| Crystal | Symmetry | Functional | Volume per atom [Å3/atom] |
|---|---|---|---|
| Ge2SSbScSe4 | Cm | r2SCAN+rVV10 | 24.5 |